DFT results

We ran r2SCAN meta-GGA on Ga8Ag3Mg2 [C2/m, #12] and found that its Fermi-level DOS projected onto Ag 4d orbitals (per eV per Ag atom) is 0.063, its Fermi-level DOS projected onto Ga 4s orbitals (per eV per Ga atom) is 0.094 and its Fermi-level DOS projected onto Ga 4p orbitals (per eV per Ga atom) is 0.34.
We ran r2SCAN meta-GGA on Hf5CaN6 [C2/m, #12] and found that its Hf 5d orbital occupancy per atom is 2.3, its hafnium 5d band centre (filled states only, Fermi level at zero) is -4.64 eV, its N 2p orbital occupancy per atom is 4.2 and its nitrogen 2p band centre (filled states only, Fermi level at zero) is -5.33 eV.
We ran r2SCAN meta-GGA on Ga3Zn4MgY2 [P-4m2, #115] and found that its ħω_p (intraband, unscreened) is 4.72 eV, its lowest principal unscreened plasma frequency is 4.07 eV, its lowest plasmon energy is 13.57 eV, its αs (opaque sample) is 41 %, its luminous transmittance of a 10 nm thick film is 22 % and its hyperbolic spectral bandwidth Δ(ħω) is 0.00 eV.
When Na2Cu2ZrS4 [C2/m] is calculated with r2SCAN meta-GGA, the band gap pressure coefficient is -35.7 meV/GPa, the calculated volume deformation potential of the band gap aV is 1.87 eV, the calculated dE_g^dir/d ln V is 1.87 eV and the bulk modulus is 52.6 GPa.
We ran r2SCAN+U on ScCoCa3O6 [R-3c, #167] and found that its modulus of rigidity (G) is 86.0 GPa, its Young's modulus is 215 GPa, its lateral contraction ratio ν is 0.25, its density is 4.19 g/cm³, its bulk modulus is 141 GPa and its A^U is 0.38.
We ran r2SCAN meta-GGA on BeLi2GeS4 [I-4, #82] and found that its basal-plane hole effective mass is 1.0 m_0 and its m*h,∥c is 0.68 m_0.
When ScNb2C3 [Pnma] is calculated with r2SCAN meta-GGA, the ε′(633 nm) is 7.5 and the imaginary part of the dielectric function at 633 nm is 13.
When C8H7ClO3 [P21, #4] is calculated with r2SCAN+rVV10, the Cl 3p orbital occupancy per atom is 5.1 and the band center ε_3p − E_VBM of occupied Cl states is -2.89 eV.
When InRh2Nd2 [P4/mbm, #127] is calculated with r2SCAN meta-GGA, the average Nd Bader charge is 1.42 e, the average Rh Bader charge is -1.25 e and the average In Bader charge is -0.33 e.
We ran r2SCAN+U on Na3Cd2UO6 [C2/m] and found that its formation energy per atom is -2.21 eV per atom.
When Zn3AgSr2 [Fmmm, #69] is calculated with r2SCAN meta-GGA, the Ag 4d orbital occupancy per atom is 9.9, the silver 4d band centre (filled states only, Fermi level at zero) is -5.06 eV, the Zn 3d orbital occupancy per atom is 10 and the zinc 3d band centre (filled states only, Fermi level at zero) is -7.39 eV.
We ran r2SCAN meta-GGA on In7Pd4La3 [C2/m, #12] and found that its average La Bader charge is 1.49 e, its average Pd Bader charge is -1.06 e and its average In Bader charge is -0.03 e.